Simulation summary

Crystal & Space group & Theory & Result \\
\hline
BaIr2Ga2B & P4/mmm & r2SCAN meta-GGA & plasma frequency 3.70 eV; rms band velocity at the Fermi level 5.00 ×10⁵ m/s; ρ$_{0}$ × λ 19.7 ×10⁻¹⁶ Ω m²; lowest Drude plasma frequency 3.54 eV; maximum plasma energy ħω_p 4.01 eV; best-axis ρλ 19.3 ×10⁻¹⁶ Ω m² \\
Ca2AuSn & Fm-3m & r2SCAN meta-GGA & plasma frequency 4.90 eV; rms band velocity at the Fermi level 7.53 ×10⁵ m/s; ρ$_{0}$ × λ 16.2 ×10⁻¹⁶ Ω m² \\